Simulation summary

| Crystal | Space group | Case | Theory | Remark | Result |
|---|---|---|---|---|---|
| wurtzite AlN | P6_3mc | chromium on the aluminum site, N↑ − N↓ equivalent to 2 μB at q = +1 and 3 μB at q = 0 | DD-r²SCAN | - | ΔQ (+1/0) 1.11 amu^½ Å; max. atomic displacement, +1/0 0.15 Å |
| zinc-blende GaP | F-43m | interstitial Ga, net spin 0 μB at charge +1 and 1 μB at charge 0 | HSE06 | one charge is never the lowest (negative U) | ΔQ (+1/0) 11.78 amu^½ Å; max. atomic displacement, +1/0 1.18 Å |
| alpha-Al2O3 | R-3c | Mg on Al's site next to a vacancy of O, net spin 1 μB at charge 0 and 0 μB at charge -1 | HSE06 | - | ΔQ (0/-1) 1.76 amu^½ Å; max. atomic displacement, 0/-1 0.22 Å |
| tetragonal TiSrO3 | - | copper on the titanium site, N↑ − N↓ equivalent to 2 μB at q = -1 and 1 μB at q = -2 | r²SCAN | depends on the cell's size; may include a distortion of the host itself | ΔQ (-1/-2) 3.51 amu^½ Å; max. atomic displacement, -1/-2 0.18 Å |
| diamond (C) | - | sulfur-vacancy complex (S_C–V_C), N↑ − N↓ equivalent to 0 μB at q = 0 and 1 μB at q = -1 | DD-r²SCAN | - | ΔQ (0/-1) 0.46 amu^½ Å; max. atomic displacement, 0/-1 0.04 Å |
| monoclinic HfO2 | P21/c | Ti on Hf's site next to interstitial Li, net spin 1 μB at charge 0 and 2 μB at charge -1 | HSE06 | - | ΔQ (0/-1) 1.58 amu^½ Å; max. atomic displacement, 0/-1 0.18 Å |
| interstitial Si near the interface of HfO2/SiO2 on Si(001) | - | 2.2 Å into the amorphous SiO2 from interface 2, the first interface of SiO2 with HfO2, bonded to 4 O at charge +2, bonded to 2 O at charge 0 | HSE06 | one site in one model; includes a wider rearrangement of the stack; the defect moves or rebonds away from this site; not converged with the cell's size; its depth differs with its charge; this method missed its lab check; includes rebonding | ΔQ (+2/0) 32.6 amu^½ Å |
| 4H-SiC | - | silicon–oxygen complex (Si_C–O_i), cubic-like C lattice site (k), N↑ − N↓ = 0 at charge +2 and 1 at charge +1 (moments in μB), local-minimum but not lowest-energy structure at charge +2 | DD-r²SCAN | one charge is never the lowest (negative U) | ΔQ (+2/+1) 3.67 amu^½ Å; max. atomic displacement, +2/+1 0.45 Å |
| c-Si | - | germanium–platinum complex (Ge_Si–Pt_Si), N↑ − N↓ equivalent to 0 μB at q = 0 and 1 μB at q = -1 | DD-r²SCAN | the spin is unsure; the pair isn't bound at some charges | ΔQ (0/-1) 3.02 amu^½ Å; max. atomic displacement, 0/-1 0.19 Å |
| rutile (TiO2) | - | palladium on the titanium site, N↑ − N↓ equivalent to 2 μB at q = +2 and 1 μB at q = +1 | HISS | the same atoms are lower as another defect; depends on the cell's size | ΔQ (+2/+1) 2.73 amu^½ Å; max. atomic displacement, +2/+1 0.21 Å |
| α-quartz SiO2 | P3_221 | oxygen divacancy (V_O–V_O), total magnetic moment 1 μB for q = +1 and 0 μB for q = 0, metastable configuration at q = +1 | r²SCAN | one charge is never the lowest (negative U) | ΔQ (+1/0) 2.52 amu^½ Å; max. atomic displacement, +1/0 0.27 Å |
| HfSiO4 | I41/amd | Cu on Hf's site, net spin 2 μB at charge -1 and 1 μB at charge -2 | HISS | - | ΔQ (-1/-2) 3.64 amu^½ Å; max. atomic displacement, -1/-2 0.37 Å |
| beta-Ga2O3 | C2/m | palladium on the gallium site, Ga site, CN = 6 (O), d_avg = 2.00 Å, M = 0 μB (q = +1), 1 μB (q = 0) | HSE06 | - | ΔQ (+1/0) 1.94 amu^½ Å; max. atomic displacement, +1/0 0.23 Å |
| wurtzite GaN | P63mc | In on Ga's site next to a vacancy of Ga, net spin 2 μB at charge +1 and 3 μB at charge 0 | HISS | the same atoms are lower as another defect; may be a broken-symmetry spin state; the spin is unsure | ΔQ (+1/0) 2.19 amu^½ Å; max. atomic displacement, +1/0 0.22 Å |
| beta-Si3N4 | - | vacancy–hydrogen complex (V_N–H_i), N site, CN = 3 (Si), d_avg = 1.74 Å, M = 1 μB (q = -1), 0 μB (q = -2), metastable at q = -2 | DD-r²SCAN | one charge is never the lowest (negative U) | ΔQ (-1/-2) 1.71 amu^½ Å; max. atomic displacement, -1/-2 0.18 Å |
| Mo on Al's site near the interface of amorphous Al2O3 on monolayer MoS2 | - | 2.0 Å into the amorphous Al2O3 from interface 1, at a site bonded to 4 O | HSE06+D3(BJ) | one site in one model; the glass itself may hold the carrier; includes a wider rearrangement of the stack; the defect moves or rebonds away from this site; not converged with the cell's size; an unsure charge correction; this method missed its lab check; includes rebonding | ΔQ (+3/+2) 15.6 amu^½ Å |
| rutile GeO2 | - | tungsten on the germanium site, N↑ − N↓ equivalent to 1 μB at q = +1 and 2 μB at q = 0 | HSE06 | - | ΔQ (+1/0) 0.85 amu^½ Å; max. atomic displacement, +1/0 0.05 Å |
| zinc substituting for hafnium near the interface of amorphous HfO2 on amorphous In3GaZn2O8 | - | site in the amorphous HfO2 film, 0.9 Å off interface 2, CN = 8 (O) | HSE06 | one site in one model; a metastable level; includes a wider rearrangement of the stack; involves a charge at which the stack's own anions bond to each other; this method missed its lab check; includes rebonding | ΔQ (0/-1) 18.4 amu^½ Å |
| ordered Hf0.5Zr0.5O2 | Pc | silicon on the hafnium site, N↑ − N↓ equivalent to 1 μB at q = -1 and 0 μB at q = -2 | r²SCAN | - | ΔQ (-1/-2) 2.33 amu^½ Å; max. atomic displacement, -1/-2 0.19 Å |
| MgO | Fm-3m | Tc on Mg's site, net spin 2 μB at charge +3 and 3 μB at charge +2 | HSE06 | - | ΔQ (+3/+2) 1.02 amu^½ Å; max. atomic displacement, +3/+2 0.09 Å |
| zinc-blende GaAs | F-43m | B on Ga's site next to a vacancy of As, net spin 1 μB at charge 0 and 0 μB at charge -1, in a metastable form at charge 0 | HSE06 | the same atoms are lower as another defect; the pair isn't bound at some charges | ΔQ (0/-1) 8.26 amu^½ Å; max. atomic displacement, 0/-1 0.71 Å |
| an O vacancy near the interface of amorphous Y2O3 on amorphous SiO2 | - | 1.7 Å into the amorphous Y2O3 from interface 1, at a site bonded to 4 Y | HSE06 | one site in one model; the glass itself may hold the carrier; not converged with the cell's size; a lower structure may be missing; this method missed its lab check; includes rebonding | ΔQ (+2/0) 23.3 amu^½ Å |
| ZnGaInO4 | P2/m | vacancy–hydrogen complex (V_In–H_i), ordered cation arrangement, at the In site with 6 O nearest neighbours, mean distance 2.19 Å, net magnetization 1 μB in charge state -1 and 0 μB in charge state -2 | HISS | - | ΔQ (-1/-2) 3.15 amu^½ Å; max. atomic displacement, -1/-2 0.21 Å |
| cubic Sc2O3 | - | scandium-site vacancy, Sc site, CN = 6 (O), d_avg = 2.12 Å, M = 1 μB (q = -2), 0 μB (q = -3) | HISS | one charge is never the lowest (negative U) | ΔQ (-2/-3) 2.00 amu^½ Å; max. atomic displacement, -2/-3 0.16 Å |